Computed values

harmonic transition-state theory on RPBE//rev-vdW-DF2 predicts that Zn(C2H5)(acac)* → Zn(C2H5)* + acac* on Co(0001) (acac: acetylacetonate) (remark: the path may not begin at the reactant's pose; no saddle, as the path falls straight to the products) has a log10 of the backward rate constant in s⁻¹ (300 °C, per site at unit coverages) of 7.1 and a log10 of the reaction probability per collision from the gas (300 °C) of -12.9.

harmonic transition-state theory on rev-vdW-DF2 predicts that the reaction SiH2(CH3)2* → SiH(CH3)2* + H* on Pt(111) (remark: this method missed its lab check on barriers; it probably has a faster way to split; no saddle was found on the path; a reactant or product has no intact minimum) has a log10 of the backward rate constant in s⁻¹ (300 °C, per site at unit coverages) of 0.1.

harmonic transition-state theory on optB88-vdW//rev-vdW-DF2 gives SiH3SiH2SiH2_ads → SiH3SiH2_ads + SiH2_ads on ScSi(010) (Sc/Si-term., c < a < b) (remark: the same calculation in rev-vdW-DF2 missed its lab check on barriers) a log10 of the backward rate constant in s⁻¹ (300 °C, per site at unit coverages) of 3.4.

harmonic transition-state theory on optB88-vdW//rev-vdW-DF2 gives the reaction H2O2* → 2 OH* on Rh(111) precovered with 1.3 hfac per nm² (1.57 nm² cell, hfac: hexafluoroacetylacetonate) (remark: the same calculation in rev-vdW-DF2 missed its lab check on clean surfaces' barriers; the saddle is mainly another motion than the bond's breaking) a log10 of the backward rate constant in s⁻¹ (300 °C, per site at unit coverages) of -11.3.

harmonic transition-state theory on r²SCAN+rVV10//rev-vdW-DF2 predicts that the elementary step SiBr2CH3* + * → SiBrCH3* + Br* on Mo(110) (remark: the same calculation in rev-vdW-DF2 missed its lab check on barriers; further bonds break past the saddle) has a log10 of the backward rate constant in s⁻¹ (300 °C, per site at unit coverages) of -8.1.

harmonic transition-state theory on optB88-vdW//rev-vdW-DF2 gives the reaction Zr(MeCp)* + H* → Zr* + MeCpH* on Al-terminated D023-ZrAl3(110) (MeCpH: 1-methylcyclopentadiene) (remark: the same calculation in rev-vdW-DF2 missed its lab check on barriers; the path's real top is probably higher; only an estimate, as no saddle converged) a log10 of the backward rate constant in s⁻¹ (300 °C, per site at unit coverages) of 7.6.

harmonic transition-state theory on r²SCAN+rVV10//rev-vdW-DF2 predicts that the reaction Ru(C6H6)* + O* → Ru(cyclo[CCHCHCHCHCH])* + OH* on Ru(10-15) (remark: the same calculation in rev-vdW-DF2 missed its lab check on barriers; an adsorbate's ring lies on the surface, and has nearly left its metal) has a log10 of the backward rate constant in s⁻¹ (300 °C, per site at unit coverages) of 0.2.

harmonic transition-state theory on optB88-vdW//rev-vdW-DF2 gives the carbon-depositing step CNH2* → NH2* + C* on mixed aluminum/cobalt-terminated CoAl(110) (remark: the same calculation in rev-vdW-DF2 missed its lab check on barriers) a log10 of the backward rate constant in s⁻¹ (300 °C, per site at unit coverages) of 2.9.

harmonic transition-state theory on optB88-vdW//rev-vdW-DF2 predicts that the step SiH3Cl* → SiH2Cl* + H* on EtCp-precovered NiSi(111) (Ni/Si termination, 1.9 EtCp nm⁻²) (A = 1.54 nm²) (remark: the same calculation in rev-vdW-DF2 missed its lab check on clean surfaces' barriers; no saddle, as the path falls straight to the products) has a log10 of the backward rate constant in s⁻¹ (300 °C, per site at unit coverages) of 0.0 and a log10 of the reaction probability per collision from the gas (300 °C, if the layer doesn't block it) of -1.0.

harmonic transition-state theory on rev-vdW-DF2 gives the reaction Si3H8* → SiH3SiHSiH3* + H* on Si-terminated tetragonal MoSi2(112) precovered with 3.6 (Cp) per nm² (A = 1.65 nm²) (remark: this method missed its lab check on clean surfaces' barriers; the layer rearranges into a higher form than its reference, and a lower one may exist; the barrier may be too high, as the path starts above the reactants' lowest state; the search may have missed a lower arrangement of the layer) a log10 of the backward rate constant in s⁻¹ (300 °C, per site at unit coverages) of 4.4.

harmonic transition-state theory on RPBE//rev-vdW-DF2 gives the reaction SiClF3* → SiClF2* + F* on Si-terminated ZrSi2(021) (axes c < a < b) (remark: the saddle is mainly another motion than the bond's breaking) a log10 of the backward rate constant in s⁻¹ (300 °C, per site at unit coverages) of 3.1 and a log10 of the reaction probability per collision from the gas (300 °C) of -10.7.

harmonic transition-state theory on RPBE//rev-vdW-DF2 gives the dissociation of adsorbed CH3CH2I into adsorbed C2H5 and I on I-precovered Ir(111) (4.8 I atoms per nm²) (A = 1.03 nm²) (remark: further bonds break past the saddle) a log10 of the backward rate constant in s⁻¹ (300 °C, per site at unit coverages) of 6.8.

harmonic transition-state theory on rev-vdW-DF2 gives SiH2Cl2(ad) → SiH2Cl(ad) + Cl(ad) on Ni-terminated δ-Ni2Si(100) (axis lengths b < a < c) with Ni precoverage 22.9 nm⁻² (A = 1.05 nm²) (remark: this method missed its lab check on clean surfaces' barriers; the path may rise further; only an estimate, as no saddle converged; further bonds break past the saddle) a log10 of the backward rate constant in s⁻¹ (300 °C, per site at unit coverages) of -7.1 and a log10 of the reaction probability per collision from the gas (300 °C) of 0.0.

harmonic transition-state theory on optB88-vdW//rev-vdW-DF2 gives *AlH(CH3)2 → *AlH(CH3) + *CH3 on IrAl(110) (Al/Ir-terminated, Ir precoverage 15.6 nm⁻²) (A = 1.02 nm²) (remark: the same calculation in rev-vdW-DF2 missed its lab check on clean surfaces' barriers; a bond is so stretched that an adsorbate may be little more than its pieces; an adsorbed state may be short-lived; further bonds break past the saddle) a log10 of the backward rate constant in s⁻¹ (300 °C, per site at unit coverages) of 1.5.

harmonic transition-state theory on rev-vdW-DF2 predicts that the elementary step Al(C2H5)3* + NiCl2* → Al(C2H5)3Cl* + NiCl* on Al-terminated Ni2Al3(10-11) (remark: this method missed its lab check on barriers; a reactant or product has no intact minimum; further bonds break past the saddle) has a log10 of the backward rate constant in s⁻¹ (300 °C, per site at unit coverages) of 6.6.

harmonic transition-state theory on optB88-vdW//rev-vdW-DF2 predicts that CNH* → NH* + C* on aluminum/copper-terminated θ-CuAl2(101) (remark: the same calculation in rev-vdW-DF2 missed its lab check on barriers; the surface itself rearranges) has a log10 of the backward rate constant in s⁻¹ (300 °C, per site at unit coverages) of -1.3.

harmonic transition-state theory on optB88-vdW//rev-vdW-DF2 gives Al(N(CH3)2)2(EtCp)* → Al(N(CH3)2)2* + (EtCp)* over RuAl(110), Al/Ru termination (remark: the same calculation in rev-vdW-DF2 missed its lab check on barriers) a log10 of the backward rate constant in s⁻¹ (300 °C, per site at unit coverages) of 6.8 and a log10 of the reaction probability per collision from the gas (300 °C) of 0.0.

harmonic transition-state theory on RPBE//rev-vdW-DF2 predicts that the elementary step SiHCl3* → SiHCl2* + Cl* on the Si termination of TaSi2(10-12) at 7.9 nm⁻² Br precoverage (A = 1.53 nm²) (remark: the surface itself rearranges; the layer rearranges into a lower form than its reference; the layer rearranges into a higher form than its reference, and a lower one may exist; the layer has a lower arrangement that the search missed; may include a further rebuilding of the surface; only an estimate, as no saddle converged) has a log10 of the backward rate constant in s⁻¹ (300 °C, per site at unit coverages) of 3.9.

harmonic transition-state theory on r²SCAN+rVV10//rev-vdW-DF2 gives the reaction SiH3CH3* → CH3* + SiH3* on Si-terminated MnP-type RhSi(011) (axes b < a < c) precovered with 8.8 Cl per nm² (A = 1.58 nm²) (remark: the same calculation in rev-vdW-DF2 missed its lab check on clean surfaces' barriers; the saddle has no imaginary mode on a rigid slab) a log10 of the backward rate constant in s⁻¹ (300 °C, per site at unit coverages) of 1.5 and a log10 of the reaction probability per collision from the gas (300 °C, if the layer doesn't block it) of -8.9.

harmonic transition-state theory on optB88-vdW//rev-vdW-DF2 gives the elementary step SiH3Cl* → SiH2Cl* + H* on RuSi(110) (CsCl structure, Ru/Si termination) precovered with 7.2 Cl nm⁻² (A = 0.97 nm²) (remark: the same calculation in rev-vdW-DF2 missed its lab check on clean surfaces' barriers; the surface itself rearranges; the layer rearranges into a higher form than its reference, and a lower one may exist) a log10 of the backward rate constant in s⁻¹ (300 °C, per site at unit coverages) of 10.0 and a log10 of the reaction probability per collision from the gas (300 °C, if the layer doesn't block it) of -0.2.

harmonic transition-state theory on RPBE//rev-vdW-DF2 gives SiH2(CH3)2* dissociation into SiH2CH3* and CH3* on Ni(111) (remark: the path may rise further; it probably has a faster way to split; only an estimate, as no saddle converged; further bonds break past the saddle) a log10 of the backward rate constant in s⁻¹ (300 °C, per site at unit coverages) of 5.5 and a log10 of the reaction probability per collision from the gas (300 °C) of -6.5.

harmonic transition-state theory on RPBE//rev-vdW-DF2 predicts that the reaction SiH3CH3* → CH3* + SiH3* on Si-terminated CoSi2(111) precovered with 1.3 iPr-amd per nm² (1.49 nm² cell, iPr-amd: N,N'-diisopropylacetamidinate) has a log10 of the backward rate constant in s⁻¹ (300 °C, per site at unit coverages) of -10.7 and a log10 of the reaction probability per collision from the gas (300 °C, if the layer doesn't block it) of -30.5.

harmonic transition-state theory on rev-vdW-DF2 gives the elementary step SiCl3OH* → SiCl3* + OH* on the Si-terminated tetragonal WSi2(112) slab bearing 12.9 O per nm² (A = 1.24 nm²) (remark: this method missed its lab check on clean surfaces' barriers; the surface itself rearranges; the layer rearranges into a higher form than its reference, and a lower one may exist; may include a further rebuilding of the surface; only an estimate, as no saddle converged) a log10 of the backward rate constant in s⁻¹ (300 °C, per site at unit coverages) of -3.6.

harmonic transition-state theory on r²SCAN+rVV10//rev-vdW-DF2 predicts that the surface reaction NH2(ads) + O(ads) → NH(ads) + OH(ads) on Si/Ti-terminated Ti5Si3(0001) (remark: the same calculation in rev-vdW-DF2 missed its lab check on barriers; run without spin, with rev-vdW-DF2's change with spin added; the program warned about an electronic state; a much lower path may exist) has a log10 of the backward rate constant in s⁻¹ (300 °C, per site at unit coverages) of -5.4.